DFT results

SrMgZn2F8 (space group Cmmm), (010) surface, 10.6 Å film by WC -> ionization energy 7.51 eV
Cu1 Ge1 O3 (space group P2_1/c), (010) surface, 10.1 Å film by r²SCAN (remark: doubtful: two programs disagree under PBEsol) -> largest spin moment on one atom 0.689 μB
Br3 Cd1 Tl1 (space group Pnma), (001) surface, 22.8 Å film by SG4 -> ionization energy 6.11 eV
F4 Fr5 H1 (space group I4/m) by r²SCAN+D4 -> volume 29.6 Å³/atom
Cr1 K1 O6 Os1 (space group P312), (11-20) surface, 7.6 Å film by HSEsol (remark: not the ground state; doubtful: this k-mesh is coarse for a metal) -> ionization energy 6.56 eV
Au2 Pt1 Y1 (space group I-4m2), neutral Y on the Au site (site 2 of 2), 36-atom cell by r²SCAN+SOC -> density of states within about 0.4 eV of the Fermi level 0.350 states/eV per atom
Mn2Ni3Cu (space group P4/mmm) by N12 -> density of states within about 0.4 eV of the Fermi level 0.679 states/eV per atom, spin polarisation near the Fermi level -16.04 %, largest spin moment on one atom 3.379 μB
C3 Ge1 Si4 (space group Pmn2_1), P incorporated on the C sublattice (site 1 of 3), 1 in 12 by PBEsol -> density of states within about 0.4 eV of the Fermi level 0.177 states/eV per atom
La1 Pt1 Sb1 (space group P6_3mc), neutral La-site vacancy, 24-atom cell, from the pure elements by HSE06 (remark: doubtful: it includes the strain energy of another functional's geometry) -> defect formation energy 4.94 eV
hematite (Fe2O3), (11-20) surface, 7.0 Å film by PET-OMat-S (machine-learned potential) -> surface energy 1.22 J/m2; vs experiment: Fe2O3 (haematite, R-3c): mean surface energy 1.357 J/m² (surface free energy in vacuo)
Al1 Cu1 Ni6 (space group C2/m) by EAM (force field) -> volume 11.5 Å³/atom
Au1 Ni1 Sn3 (space group P2_1/c) by r²SCAN -> density of states within about 0.4 eV of the Fermi level 0.423 states/eV per atom